Simulation summary

Compound; System; Method; Remark; Result
the gas-phase protolysis WO(CH3O)2Cl2 + CH3OH → WO(CH3O)3Cl + HCl; -; PW6B95-D3(BJ)//ωB97X-D3(BJ); "the same calculation in ωB97M-V missed its lab check on activation energies; the saddle lies below the separated products"; activation enthalpy at 298 K relative to the separated reactants on the singlet surface -6.1 kJ mol⁻¹
protonolysis reaction SiH(CH₃)₂(OH)(g) + H₂O(g) → SiH(CH₃)(OH)₂(g) + CH₄(g); -; r2SCAN-D4//ωB97X-D3(BJ); the same calculation in ωB97M-V missed its lab check on activation energies; activation enthalpy at 298 K relative to the separated reactants on the singlet surface 145.1 kJ mol⁻¹
the gas-phase protolysis Ni(CH2CHCH2)Cp + HBr → NiCpBr + CH3CHCH2; -; ωB97M-V//ωB97X-D3(BJ); this method missed its lab check on activation energies; activation enthalpy at 298 K relative to the separated reactants on the triplet surface 62.6 kJ mol⁻¹
protonolysis reaction Ta(CH₃O)₂Br₃(g) + CH₃OH(g) → Ta(CH₃O)₃Br₂(g) + HBr(g); -; PW6B95-D3(BJ)//ωB97X-D3(BJ); the same calculation in ωB97M-V missed its lab check on activation energies; activation enthalpy at 298 K relative to the separated reactants on the singlet surface -0.4 kJ mol⁻¹
protonolysis reaction Ga(C₂H₅)(OH)₂(g) + H₂O(g) → Ga(OH)₃(g) + C₂H₆(g); -; PBE0-D3(BJ)//ωB97X-D3(BJ); the same calculation in ωB97M-V missed its lab check on activation energies; activation enthalpy at 298 K relative to the separated reactants on the singlet surface 61.1 kJ mol⁻¹
oxidative addition reaction Mo(CO)₅ + H₂S → MoH(SH)(CO)₅ in the gas phase; -; ωB97M-V//ωB97X-D3(BJ); this method missed its lab check on activation energies; activation enthalpy at 298 K relative to the separated reactants on the singlet surface -4.5 kJ mol⁻¹
the gas-phase protolysis Sc(MeCp)3 + HCOOH → Sc(HCOO)(MeCp)2 + MeCpH; MeCpH: 1-methylcyclopentadiene; PW6B95-D3(BJ)//ωB97X-D3(BJ); the same calculation in ωB97M-V missed its lab check on activation energies; activation enthalpy at 298 K relative to the separated reactants on the singlet surface -37.6 kJ mol⁻¹
protonolysis reaction Si(CH₃)₂(OCH₃)₂(g) + CH₃OH(g) → Si(CH₃)(OCH₃)₃(g) + CH₄(g); -; PBE0-D3(BJ)//ωB97X-D3(BJ); the same calculation in ωB97M-V missed its lab check on activation energies; activation enthalpy at 298 K relative to the separated reactants on the singlet surface 156.9 kJ mol⁻¹
the gas-phase protolysis Hf(OH)3F + H2O → Hf(OH)4 + HF; -; ωB97M-V//ωB97X-D3(BJ); "this method missed its lab check on activation energies; the saddle lies below the separated products"; activation enthalpy at 298 K relative to the separated reactants on the singlet surface 11.1 kJ mol⁻¹
protonolysis reaction Al(CH₃)₂Cl(g) + CH₃SH(g) → Al(CH₃S)(CH₃)Cl(g) + CH₄(g); -; PW6B95-D3(BJ)//ωB97X-D3(BJ); the same calculation in ωB97M-V missed its lab check on activation energies; activation enthalpy at 298 K relative to the separated reactants on the singlet surface 12.9 kJ mol⁻¹
the gas-phase oxidative addition RhH(PF3)3 + Si2H6 → RhH(SiH3)2(PF3)3; -; r2SCAN-D4//ωB97X-D3(BJ); the same calculation in ωB97M-V missed its lab check on activation energies; activation enthalpy at 298 K relative to the separated reactants on the singlet surface -6.8 kJ mol⁻¹
gas-phase ligand-exchange reaction SiH₂I₂ + SnCl₄ → SiHClI₂ + SnHCl₃; -; r2SCAN-D4//ωB97X-D3(BJ); not checked against measurements; activation enthalpy at 298 K relative to the separated reactants on the singlet surface 106.8 kJ mol⁻¹
gas-phase oxidative addition Mo(EtCp)2 + CH4 → MoH(EtCp)2(CH3); -; ωB97M-V//ωB97X-D3(BJ); this method missed its lab check on activation energies; activation enthalpy at 298 K relative to the separated reactants on the triplet surface 169.4 kJ mol⁻¹
protonolysis reaction In(CH₃)₂Cl(g) + HCl(g) → In(CH₃)Cl₂(g) + CH₄(g); -; ωB97M-V//ωB97X-D3(BJ); this method missed its lab check on activation energies; activation enthalpy at 298 K relative to the separated reactants on the singlet surface 37.1 kJ mol⁻¹
gas-phase silyl group transfer between SnCl₂ and SiHCl₃ producing Sn(SiCl₃)Cl and HCl; -; ωB97M-V//ωB97X-D3(BJ); not checked against measurements; activation enthalpy at 298 K relative to the separated reactants on the singlet surface 141.5 kJ mol⁻¹
protonolysis reaction SiBr₄(g) + PH₃(g) → PH₂SiBr₃(g) + HBr(g); -; ωB97M-V//ωB97X-D3(BJ); this method missed its lab check on activation energies; activation enthalpy at 298 K relative to the separated reactants on the singlet surface 154.9 kJ mol⁻¹
gas-phase reaction Ru(acac)2(CO) + SiH3NHSiH3 → RuH(N(SiH3)2)(acac)2(CO); "second reactant: a molecular model of an imide bridge; surface modeled: silicon nitride; acac: acetylacetonate"; PW6B95-D3(BJ)//ωB97X-D3(BJ); not checked against measurements; activation enthalpy at 298 K relative to the separated reactants on the singlet surface 116.5 kJ mol⁻¹
vapor-phase conversion of RuH₂(PF₃)₃ and N₂O to RuH₂(O)(PF₃)₃ and N₂ via oxygen transfer; -; ωB97M-V//ωB97X-D3(BJ); "this method missed its lab check on activation energies; a far lower saddle may exist"; activation enthalpy at 298 K relative to the separated reactants on the singlet surface 115.6 kJ mol⁻¹
protolytic cleavage of a ligand from VCl₄ by HN(CH₃)₂ yielding V(N(CH₃)₂)Cl₃ and HCl in the gas phase; -; PBE0-D3(BJ)//ωB97X-D3(BJ); the same calculation in ωB97M-V missed its lab check on activation energies; Δ‡H at 298 K (doublet PES, referenced to separated reactants) 11.9 kJ mol⁻¹
gas-phase oxidative addition Ir(EtCp)(CO) + H2O → IrH(EtCp)(OH)(CO); -; PBE0-D3(BJ)//ωB97X-D3(BJ); "the same calculation in ωB97M-V missed its lab check on activation energies; strong spin-orbit coupling is left out"; activation enthalpy at 298 K relative to the separated reactants on the triplet surface 116.5 kJ mol⁻¹
the gas-phase oxidative addition Rh(Me-amd)(CO)2 + HI → RhH(Me-amd)I(CO)2; Me-amd: N,N'-dimethylacetamidinate; r2SCAN-D4//ωB97X-D3(BJ); the same calculation in ωB97M-V missed its lab check on activation energies; activation enthalpy at 298 K relative to the separated reactants on the singlet surface -12.7 kJ mol⁻¹
gas-phase protonolysis SiCl₂(CH₃)(N(CH₃)₂) + HCl → SiCl₃N(CH₃)₂ + CH₄; -; r2SCAN-D4//ωB97X-D3(BJ); the same calculation in ωB97M-V missed its lab check on activation energies; activation enthalpy at 298 K relative to the separated reactants on the singlet surface 170.8 kJ mol⁻¹
conversion of Ir(acac)(CO)₂ to IrH(acac)(SH)(CO)₂ by vapor-phase oxidative addition of H₂S; acac: acetylacetonate; PW6B95-D3(BJ)//ωB97X-D3(BJ); the same calculation in ωB97M-V missed its lab check on activation energies; activation enthalpy at 298 K relative to the separated reactants on the singlet surface 85.9 kJ mol⁻¹
gas-phase oxidative addition of GeH₄ to Rh(Me-amd)(CO)₂ to give RhH(Me-amd)(GeH₃)(CO)₂; Me-amd: N,N'-dimethylacetamidinate; r2SCAN-D4//ωB97X-D3(BJ); the same calculation in ωB97M-V missed its lab check on activation energies; activation enthalpy at 298 K relative to the separated reactants on the singlet surface 33.4 kJ mol⁻¹